Calculated properties

| compound | case | theory | remark | result |
|---|---|---|---|---|
| gaseous GeH3(NHtBu) | name: (tert-butylamino)germane | ωB97M-V//ωB97X-D3(BJ) | - | energy change on structural relaxation of the cation after vertical ionization -0.56 eV |
| gaseous LaBr2 | name: lanthanum dibromide | ωB97M-V//ωB97X-D3(BJ) | - | energy change on structural relaxation of the cation after vertical ionization -0.07 eV; negative-ion energy change on relaxing from the neutral's geometry -0.14 eV |
| gaseous c-C5F8 | name: octafluorocyclopentene | ωB97M-V//ωB97X-D3(BJ) | - | energy change on structural relaxation of the cation after vertical ionization -0.51 eV |
| gaseous Zr(SiH3)Cl3 | name: trichloro(silyl)zirconium | ωB97M-V//ωB97X-D3(BJ) | - | energy change on structural relaxation of the cation after vertical ionization -0.70 eV; negative-ion energy change on relaxing from the neutral's geometry -0.44 eV |
| gaseous VOCl | name: chlorooxovanadium | ωB97M-V//ωB97X-D3(BJ) | - | energy change on structural relaxation of the cation after vertical ionization -0.62 eV; negative-ion energy change on relaxing from the neutral's geometry -0.14 eV |
| gaseous TaCl4(OMe) | name: tetrachloro(methoxo)tantalum | ωB97M-V//ωB97X-D3(BJ) | - | energy change on structural relaxation of the cation after vertical ionization -1.01 eV; negative-ion energy change on relaxing from the neutral's geometry -0.90 eV |
| gaseous NbCl5(NH3) | name: amminepentachloroniobium | ωB97M-V//ωB97X-D3(BJ) | - | energy change on structural relaxation of the cation after vertical ionization -1.00 eV; negative-ion energy change on relaxing from the neutral's geometry -0.37 eV |
| gaseous PbS | name: lead monosulfide | ωB97M-V//ωB97X-D3(BJ) | - | energy change on structural relaxation of the cation after vertical ionization -0.28 eV; negative-ion energy change on relaxing from the neutral's geometry -0.12 eV |
| gaseous TeO2Br | name: bromodioxotellurium | ωB97M-V//ωB97X-D3(BJ) | spin-contaminated | ΔE_relax (cation, neutral geometry → rearranged cation geometry) -1.31 eV |
| gaseous AsOI2 | name: diiodooxoarsenic | ωB97M-V//ωB97X-D3(BJ) | - | ΔE_relax (cation, neutral geometry → rearranged cation geometry) -1.34 eV; negative-ion energy change on relaxing from the neutral's geometry -0.58 eV |
| gaseous W(CO)(NO) | name: carbonyl(nitrosyl)tungsten | ωB97M-V//ωB97X-D3(BJ) | a ground state's spin is unsure; spin-contaminated | energy change on structural relaxation of the cation after vertical ionization -0.20 eV |
| gaseous CoCp(PH3) | name: (cyclopentadienyl)(phosphine)cobalt | ωB97M-V//ωB97X-D3(BJ) | - | energy change on structural relaxation of the cation after vertical ionization -0.22 eV |
| gaseous Cp | name: cyclopentadienyl radical | ωB97M-V//ωB97X-D3(BJ) | - | energy change on structural relaxation of the cation after vertical ionization -0.20 eV; negative-ion energy change on relaxing from the neutral's geometry -0.18 eV |
| gaseous ZrF4(C2H4) | name: (ethylene)tetrafluorozirconium | ωB97M-V//ωB97X-D3(BJ) | - | cation relaxation energy, E(relaxed) − E(at neutral geometry), for a cation in loosely bound fragments -1.44 eV |
| gaseous RuBr(CO)4 | name: bromotetracarbonylruthenium | ωB97M-V//ωB97X-D3(BJ) | - | energy change on structural relaxation of the cation after vertical ionization -0.36 eV; negative-ion energy change on relaxing from the neutral's geometry -0.53 eV |
| gaseous Hf(MeCp)(NMe2)2 | name: bis(dimethylamido)(methylcyclopentadienyl)hafnium | ωB97M-V//ωB97X-D3(BJ) | - | energy change on structural relaxation of the cation after vertical ionization -0.27 eV |
| gaseous BH2Br | name: bromoborane | ωB97M-V//ωB97X-D3(BJ) | - | energy change on structural relaxation of the cation after vertical ionization -0.01 eV; negative-ion energy change on relaxing from the neutral's geometry -0.14 eV |
| gaseous IrCl(CO)2 | name: dicarbonylchloroiridium | ωB97M-V//ωB97X-D3(BJ) | - | energy change on structural relaxation of the cation after vertical ionization -0.26 eV; negative-ion energy change on relaxing from the neutral's geometry -0.44 eV |
| gaseous CuFCl | name: chlorofluorocopper | ωB97M-V//ωB97X-D3(BJ) | a ground state's spin is unsure | energy change on structural relaxation of the cation after vertical ionization -0.10 eV |
| gaseous PEt3 | name: triethylphosphine | ωB97M-V//ωB97X-D3(BJ) | - | energy change on structural relaxation of the cation after vertical ionization -0.74 eV |
| gaseous TaCl(OMe) | name: chloro(methoxo)tantalum | ωB97M-V//ωB97X-D3(BJ) | a ground state's spin is unsure; spin-contaminated | energy change on structural relaxation of the cation after vertical ionization -0.33 eV; negative-ion energy change on relaxing from the neutral's geometry -0.06 eV |
| gaseous SH(NMe2) | name: (dimethylamido)hydridosulfur | ωB97M-V//ωB97X-D3(BJ) | - | energy change on structural relaxation of the cation after vertical ionization -1.32 eV |
| gaseous BCl2(OSiH3) | name: dichloro(siloxy)borane | ωB97M-V//ωB97X-D3(BJ) | - | energy change on structural relaxation of the cation after vertical ionization -0.80 eV |
| gaseous SiO(OH) | name: hydroxooxosilicon | ωB97M-V//ωB97X-D3(BJ) | - | energy change on structural relaxation of the cation after vertical ionization -1.11 eV; negative-ion energy change on relaxing from the neutral's geometry -0.37 eV |